First-principles data

Compound & Space group & System & Functional & Remark & Conduction-band effective mass [m_e] \\
\hline
Sr3Bi2Se6 & #166 & -1.2% uniaxial strain along [1-100] & r²SCAN+D3(BJ) & - & 0.29 \\
Zn2HgS3 & #1 & - & r²SCAN+rVV10 & - & 0.19 \\
Sc2VPO8 & I-4m2 & at 6 GPa & PBEsol+U & - & 1.52 \\
LiLuNiGe & #216 & - & EV93 & - & 0.54 \\
Mg4CdHgS6 & P1 & - & DFT-HSE06 & - & 0.26 \\
C3HClTe3 & #14 & - & PBEsol+D3 & - & 1.22 \\
PbNiC2O6 & R-3m & at 2.5 GPa & LAK & doubtful & 1.84 \\
WSe2 & P-6m2 & +5.4% shear strain between [11-20] and [1-100] & GFN1-xTB (tight binding) & doubtful & 0.67 \\
CsRbCa2Bi2 & #99 & - & DFT-HSE06 & - & 0.17 \\
orthorhombic BaSi2 & Pnma & +3.6% biaxial strain in the (100) plane, other dimensions held & DFT-PBEsol & - & 0.37 \\
Cd3Zn3S4Se2 & C2/m & - & DFT-r2SCAN & - & 0.71 \\
Sr2VO3 & #12 & - & DFT-PBEsol & - & 0.94 \\